DFT results

According to one-shot HSE06 on r2SCAN+rVV10 orbitals and geometries, a free-standing (100) film of 6 cation layers cut from polar orthorhombic (Pca21) HfO2 (polar axis c, 1×2 cell, bare, doped with 2 N for O and 1 O vacancy per 51 Å² cell, dopants in the outermost cation layer) (remark: the same calculation in r2SCAN+rVV10 missed its lab check; the doped film is only metastable; the doped film is only metastable with the dopants in the middle) has a dopant E_seg vs. mid-film position (favorable if negative) of -0.561 eV per N.